formula	symmetry	system	method	remark	result
D019 MoRh3	P63/mmc	-	LDA	-	density of states within about 0.2 eV of the Fermi level 0.773 states/eV per atom
TaRh₂Ga	#139	on the lattice of HfRh2Ga	PBEsol+SOC	-	density of states within about 0.2 eV of the Fermi level 0.660 states/eV per atom; mean Fermi velocity 2.680 10⁵ m/s
LaNi₂Ga	#166	on the lattice of LaNi2Si	rev-vdW-DF2	doubtful: the average over energy may be far from the value at the Fermi level itself, and can even change the other way	density of states within about 0.2 eV of the Fermi level 0.706 states/eV per atom
ZrAgCd2	P4/mmm	-	HSE06	-	density of states within about 0.2 eV of the Fermi level 0.801 states/eV per atom; mean Fermi velocity 4.385 10⁵ m/s
SnPbGe₃Si₃	#6	-1% biaxial strain in the (001) plane	PBEsol+SOC	-	density of states within about 0.2 eV of the Fermi level 0.085 states/eV per atom
CdSc₂O	#160	on the lattice of MgSc2O	LDA	-	density of states within about 0.2 eV of the Fermi level 0.668 states/eV per atom; mean Fermi velocity 2.643 10⁵ m/s
VRu₂Cd	#225	at 10 GPa	LDA	-	density of states within about 0.2 eV of the Fermi level 1.110 states/eV per atom; mean Fermi velocity 2.681 10⁵ m/s
CaAg2Ge2	I4/mmm	+2% uniaxial strain along [110], other dimensions held	OFR2	-	density of states within about 0.2 eV of the Fermi level 0.295 states/eV per atom; energy relative to the unstrained cell 1.662 meV/atom; uniaxial stress, positive in tension 1.742 GPa